DFT results

Si3Te4 (space group C2/m, No. 12) | SevenNet-l3i5 (machine-learned potential) | Debye temperature from elastic constants: 190.6 K
ZrSbSe (space group Immm, No. 71) | DFT-PBEsol | Debye temperature from elastic constants: 318.2 K
ZnCd5S5Se (space group P2) | DFT-HSE06 | Debye temperature from elastic constants: 234.6 K
hafnium tantalum vanadium carbide (Hf2Ta3VC6) (space group C2/m, No. 12) | DFT-PBEsol | Debye temperature from elastic constants: 605.4 K
intermetallic V4Cr5 (space group C2/m, No. 12) | SevenNet-l3i5 (machine-learned potential) | Debye temperature from elastic constants: 426.2 K
barium hafnium oxide (Ba2Hf3O8) (space group C2/m, No. 12) | DFT-PBEsol | Debye temperature from elastic constants: 317.6 K
In3Al2PAs4 (space group Imm2) | SevenNet-0 (machine-learned potential) | Debye temperature from elastic constants: 248.5 K
barium lanthanum yttrium oxide (Ba3La2Y2O9) (space group R3, No. 146) | SevenNet-l3i5 (machine-learned potential) | Debye temperature from elastic constants: 335.9 K
Y6C2N (space group C2/m, No. 12) | DFT-PBEsol | Debye temperature from elastic constants: 304.2 K
K3NbO2S2 (space group Fmm2, No. 42) | DFT-PBEsol | Debye temperature from elastic constants: 212.5 K
Sn2Ge3C (space group Imm2, No. 44) | DFT (LDA) | Debye temperature from elastic constants: 333.7 K
ZnGa2Se3Te (space group C2) | PET-OMat-S (machine-learned potential) | Debye temperature from elastic constants: 233.3 K